First-principles data

PBEsol gives hexagonal W2N (P63/mmc) (+4.5% biaxial strain in the (10-10) plane, other dimensions held) a frequency of the lowest Γ-point optical mode (negative values denote imaginary frequencies) of 47.12 cm-1.
GFN1-xTB (tight binding) gives B3N2P (I-4m2) (+3% uniaxial strain along [100]) a frequency of the lowest Γ-point optical mode (negative values denote imaginary frequencies) of 326.5 cm-1.
PET-OMat-S+D3(BJ) (machine-learned potential) gives Cd3ZnSTe3 (R3m) (-3% biaxial strain in the (11-20) plane) a frequency of the lowest Γ-point optical mode (negative values denote imaginary frequencies) of 17.52 cm-1.
PBEsol gives rhombohedral KAg2RhF6 (R-3) a frequency of the lowest Γ-point optical mode (negative values denote imaginary frequencies) of 54.74 cm-1, an average high-frequency dielectric constant of 3.166, an orientationally averaged refractive index in the long-wavelength limit of 1.779 and a double refraction (n_e − n_o) of -0.022.
PBEsol predicts that Rb2PdH6 (Fm-3m) has a frequency of the lowest Γ-point optical mode (negative values denote imaginary frequencies) of 74.81 cm-1, an average high-frequency dielectric constant of 2.849, an orientationally averaged refractive index in the long-wavelength limit of 1.688 and a double refraction (n_e − n_o) of 0.000.
PBEsol gives monoclinic Sr2Sc3InO8 (Cm) a frequency of the lowest Γ-point optical mode (negative values denote imaginary frequencies) of 80.13 cm-1.
GFN1-xTB (tight binding) predicts that tetragonal Ag2CdI4 (I-42m) (-2.4% biaxial strain in the (100) plane) has a frequency of the lowest Γ-point optical mode (negative values denote imaginary frequencies) of 36.16 cm-1.
MACE-MPA-0 (machine-learned potential) gives cubic Ti7Ge (Pm-3) a frequency of the lowest Γ-point optical mode (negative values denote imaginary frequencies) of 102.2 cm-1.
PBEsol gives EuAgSn3 (I4mm) a frequency of the lowest Γ-point optical mode (negative values denote imaginary frequencies) of 34.26 cm-1.
r2SCAN+D3(BJ) gives monoclinic SnPt2S6 (C2/m) a frequency of the lowest Γ-point optical mode (negative values denote imaginary frequencies) of 80.92 cm-1.
LDA predicts that L12 ZrPt3 (Pm-3m) has a frequency of the lowest Γ-point optical mode (negative values denote imaginary frequencies) of 124.2 cm-1.
HSE06 gives cubic ScIr2Ga (Fm-3m) (+2% biaxial strain in the (110) plane) a frequency of the lowest Γ-point optical mode (negative values denote imaginary frequencies) of 149.8 cm-1.
LDA gives rhombohedral La2PbSnO6 (R-3) a frequency of the lowest Γ-point optical mode (negative values denote imaginary frequencies) of 80.85 cm-1.
PBEsol gives tetragonal Hg2SnSiSb4 (I-4) a frequency of the lowest Γ-point optical mode (negative values denote imaginary frequencies) of 20.23 cm-1.
PET-OMat-S (machine-learned potential) predicts that Cu5AgSi (P4/mmm) has a frequency of the lowest Γ-point optical mode (negative values denote imaginary frequencies) of 82.11 cm-1.
PBEsol gives Li2SiF6 (P-31m) a frequency of the lowest Γ-point optical mode (negative values denote imaginary frequencies) of 147.9 cm-1, an average high-frequency dielectric constant of 2.080, an orientationally averaged refractive index in the long-wavelength limit of 1.442 and a double refraction (n_e − n_o) of 0.001.